Computed values

HSE06 on r²SCAN geometries run on a-InGaZnO4 model prepared by cooling at 3 K/ps, O atom (bonded to 1 Ga and 3 Zn at 1.88 to 2.09 Å), melt-quench model no. 8, without defects (remark: such values missed their lab check; a learned potential made the glass) finished: quadrupole coupling C_Q of ¹⁷O = 2.06 MHz